Calculated properties

RPBE on r2SCAN geometries gives the recoil ejection of AlO from the surface of clean Al(111) surface after addition of 7.3 O/nm² (collective kick of the AlO unit (shared ligands in) along the surface normal, outward, 8 Al–Al, 1 Al–O and 2 O–Al bonds to the surface, Al at −0.70 Å relative to the highest atom, 0.83 nm² cell, 0 K) (remark: the same calculation in r2SCAN missed its lab check on differences between elements' cohesive energies) an energy to remove a neutral AlO fragment to infinity without any relaxation of 6.58 eV. RPBE on r2SCAN geometries gives the recoil ejection of O from the surface of clean Ru(10$\bar{1}$0) surface after addition of 4.4 O/nm² (outermost surface O, 3-fold coordinated to Ru, kicked straight out along the normal, lateral cell area 0.92 nm², 0 K) (remark: the same calculation in r2SCAN missed its lab check on differences between elements' cohesive energies) an unrelaxed removal energy of neutral O (all atoms fixed) of 5.55 eV. r2SCAN+rVV10 on r2SCAN geometries predicts that the recoil ejection of HfCl from the surface of amorphous HfO2 with 6.7 OH per nm², then modified (OH replaced by Cl: 0.8 per nm²) (kick along the outward normal to the group HfCl as a whole, which has 6 Hf-O bonds to the surface and whose Hf lies 2.19 Å below the highest atom, 1.19 nm² cell at 0 K) (remark: not checked against measurements; a learned potential made the glass) has an energy to remove a neutral HfCl fragment to infinity without any relaxation of 21.17 eV. HSE06 on r2SCAN geometries gives the recoil ejection of Zn from the surface of rearranged form of fluorinated wurtzite ZnO(10-10), with F (kick along the outward normal to Zn, 4 Zn-F and 1 Zn-O bonds to the surface, 1.34 Å below the highest atom, 1.34 nm² cell at 0 K) (remark: not checked against measurements) an unrelaxed removal energy of neutral Zn (all atoms fixed) of 9.44 eV. r2SCAN+rVV10 on r2SCAN geometries predicts that the recoil ejection of Si from the surface of bare CoSi2(111), ending in a Si-Co-Si trilayer (kick along the outward normal to the Si atom, which has 3 Si-Si and 3 Si-Co bonds to the surface and is outermost, 1.10 nm² cell at 0 K) (remark: not checked against measurements) has an unrelaxed removal energy of neutral Si (all atoms fixed) of 6.42 eV. HSE06 on r2SCAN geometries gives the recoil ejection of SiH2F from the surface of hydrogen-terminated silicon (111) surface (one H per topmost atom) after uptake of 3.5 HF per square nanometer (surface-normal impulse toward the vacuum on all of SiH$_{2}$F, linked to the slab by 1 Si–Si bond, its Si located 0.64 Å below the uppermost atom, 1.15 nm² cell at 0 K) (remark: the same calculation in r2SCAN missed its lab check on differences between elements' cohesive energies) an energy to remove a neutral SiH$_{2}$F fragment to infinity without any relaxation of 3.00 eV. PBEsol on r2SCAN geometries predicts that the recoil ejection of Ni from the surface of pristine nickel (110) surface (Ni at the very top of the surface launched straight out along the normal, 7×Ni-Ni bonds, A = 0.68 nm², T = 0 K) (remark: the same calculation in r2SCAN missed its lab check on differences between elements' cohesive energies) has an unrelaxed removal energy of neutral Ni (all atoms fixed) of 6.00 eV. r2SCAN gives the recoil ejection of MoBr from the surface of clean Mo(110) surface after addition of 3.6 Br/nm² (kick along the outward normal to the group MoBr as a whole with ligands that it shared with its neighbours, which has 10 Mo-Mo and 2 Br-Mo bonds to the surface and whose Mo lies 2.07 Å below the highest atom, 0.84 nm² cell at 0 K) (remark: this method missed its lab check on differences between elements' cohesive energies) an energy to remove a neutral MoBr fragment to infinity without any relaxation of 8.35 eV. r2SCAN gives the recoil ejection of N from the surface of GaN(0001), with H on three in four of the top Ga atoms (N bonded to 4 Ga atoms of the slab and 2.31 Å lower than the highest atom, initial velocity along the outward normal, 1.05 nm² supercell, T = 0 K) (remark: not checked against measurements) an unrelaxed removal energy of neutral N (all atoms fixed) of 8.31 eV. PBEsol on r2SCAN geometries gives the recoil ejection of CuH from the surface of clean Cu(111) surface after addition of 6.1 H/nm² (collective kick of the CuH unit (shared ligands in) along the surface normal, outward, 9 Cu–Cu, 1 Cu–H and 2 H–Cu bonds to the surface, Cu at −0.94 Å relative to the highest atom, 0.66 nm² cell, 0 K) (remark: the same calculation in r2SCAN missed its lab check on differences between elements' cohesive energies) an energy to remove a neutral CuH fragment to infinity without any relaxation of 5.21 eV. HSE06 on r2SCAN geometries gives the recoil ejection of Cl from the surface of reconstructed OH-terminated amorphous InGaZnO$_{4}$ after addition of HCl at 1.7 per nm² (1.16 nm² slab at 0 K, outermost Cl launched along the outward normal, 1 bond to substrate Ga) (remark: not checked against measurements; a learned potential made the glass) an unrelaxed removal energy of neutral Cl (all atoms fixed) of 4.60 eV. PBEsol on r2SCAN geometries predicts that the recoil ejection of F from the surface of α-cristobalite SiO2(101) with 4.9 single silanols per nm², then modified (added HF: 4.9 per nm²) (kick along the outward normal to the F atom, which has no covalent bonds to the surface and lies 1.97 Å below the highest atom, 1.63 nm² cell at 0 K) (remark: not checked against measurements; it's an ion on the surface but leaves neutral, so this includes moving an electron) has an unrelaxed removal energy of neutral F (all atoms fixed) of 7.32 eV. r2SCAN+rVV10 on r2SCAN geometries gives the recoil ejection of F from the surface of rearranged form of fluorinated β-Ga2O3(010), with terminal F and bridging F (F bonded to 2 Ga atoms of the slab and 0.31 Å lower than the highest atom, initial velocity along the outward normal, 1.37 nm² supercell, T = 0 K) (remark: not checked against measurements) an unrelaxed removal energy of neutral F (all atoms fixed) of 6.42 eV. HSE06 on r2SCAN geometries predicts that the recoil ejection of O from the surface of fluorinated monoclinic ZrO2(001), with 7.5 bridging F per nm² (kick along the outward normal to the O atom, which has 3 O-Zr bonds to the surface and lies 1.75 Å below the highest atom, 1.07 nm² cell at 0 K) (remark: not checked against measurements) has an unrelaxed removal energy of neutral O (all atoms fixed) of 9.33 eV. r2SCAN predicts that the recoil ejection of Co from the surface of pristine cobalt (0001) surface (Co at the very top of the surface launched straight out along the normal, 9×Co-Co bonds, A = 0.63 nm², T = 0 K) (remark: this method missed its lab check on differences between elements' cohesive energies) has an unrelaxed removal energy of neutral Co (all atoms fixed) of 5.96 eV. r2SCAN+rVV10 on r2SCAN geometries predicts that the recoil ejection of NH3 from the surface of β-Si$_{3}$N$_{4}$(0001) with surface densities of 6.0 nm⁻² NH$_{2}$ and 6.0 nm⁻² NH, further modified by 1.3 nm⁻² of added HF (1.50 nm² cell at 0 K, NH$_{3}$ (no covalent bonds to the surface, N 0.64 Å under the highest atom) kicked as a whole along the outward normal) (remark: not checked against measurements) has an energy to remove a neutral NH$_{3}$ fragment to infinity without any relaxation of 0.54 eV. RPBE on r2SCAN geometries gives the recoil ejection of F from the surface of clean W(110) surface after addition of 21.2 F/nm² (0.85 nm² slab at 0 K, outermost F launched along the outward normal, 1 bond to substrate W) (remark: the same calculation in r2SCAN missed its lab check on differences between elements' cohesive energies) an unrelaxed removal energy of neutral F (all atoms fixed) of 6.17 eV. r2SCAN predicts that the recoil ejection of SiCl from the surface of Si$_{0.5}$Ge$_{0.5}$(100)-(2×1) fully H-terminated on the dimers, with 3.3 Cl per nm² on former H sites (SiCl kicked collectively along the outward normal, 2 Si–Si + 1 Si–Ge bonds to the surface, Si depth 2.00 Å below the top atom, cell area 1.22 nm², 0 K) (remark: not checked against measurements) has an energy to remove a neutral SiCl fragment to infinity without any relaxation of 6.26 eV. HSE06 on r2SCAN geometries gives the recoil ejection of Al(OH) from the surface of rearranged form of amorphous Al2O3 with OH (kick along the outward normal to the group Al(OH) as a whole, which has 3 Al-O bonds to the surface and whose Al lies 1.63 Å below the highest atom, 1.11 nm² cell at 0 K) (remark: not checked against measurements; a learned potential made the glass) an energy to remove a neutral Al(OH) fragment to infinity without any relaxation of 12.07 eV. r2SCAN gives the recoil ejection of F from the surface of initially clean asymmetric-dimer Ge(100)-p(2×2) with F added to a coverage of 3.1 × 10¹⁴ atoms/cm² (1.28 nm² slab at 0 K, outermost F launched along the outward normal, 1 bond to substrate Ge) (remark: this method missed its lab check on differences between elements' cohesive energies) an unrelaxed removal energy of neutral F (all atoms fixed) of 4.74 eV. r2SCAN+rVV10 on r2SCAN geometries gives the recoil ejection of O from the surface of bare anatase TiO2(001) (O bonded to 2 Ti atoms of the slab and 0.01 Å lower than the highest atom, initial velocity along the outward normal, 1.28 nm² supercell, T = 0 K) (remark: not checked against measurements) an unrelaxed removal energy of neutral O (all atoms fixed) of 8.76 eV. HSE06 on r2SCAN geometries gives the recoil ejection of MgF from the surface of initially clean MgO(100) in which O is replaced by 2 F, 8.5 per square nanometre (kick along the outward normal to the group MgF as a whole with ligands that it shared with its neighbours, which has 3 Mg-F, 1 Mg-O and 1 F-Mg bonds to the surface and whose Mg is outermost, 1.41 nm² cell at 0 K) (remark: not checked against measurements) an energy to remove a neutral MgF fragment to infinity without any relaxation of 10.08 eV. r2SCAN+rVV10 on r2SCAN geometries predicts that the recoil ejection of TiO from the surface of clean TiN(100) after substituting O for N at 2.8 nm⁻² (kick away from the surface along its normal, on TiO as a whole incl. bridging ligands, 3 Ti-N, 1 Ti-O and 4 O-Ti anchoring bonds, Ti 0.22 Å below the topmost atom, 0.71 nm² cell, 0 K) (remark: not checked against measurements) has an energy to remove a neutral TiO fragment to infinity without any relaxation of 12.20 eV. r2SCAN predicts that the recoil ejection of SiH from the surface of 4H-SiC(0001) with one H on each top Si atom (kick 50° from the outward normal at a random open azimuth to the group SiH as a whole, which has 3 Si-C bonds to the surface and whose Si lies 1.49 Å below the highest atom, 0.98 nm² cell at 0 K) (remark: not checked against measurements) has an energy to remove a neutral SiH fragment to infinity without any relaxation of 10.27 eV.